the gas-phase reaction YCp2I → YCp2 + I was studied in PBE0-D3(BJ), where its length of the Y-I bond to the dissociating ligand before dissociation equals 2.894 angstrom, its total Mayer-Wiberg bond order to the leaving ligand equals 0.87, its relaxed force constant (1/compliance constant) of the scissile bond equals 104 N/m, its QTAIM charge of the leaving ligand in the reactant equals -0.73 e and its non-ZPE-corrected dissociation energy to fragments in their unrelaxed geometries equals 433 kJ/mol.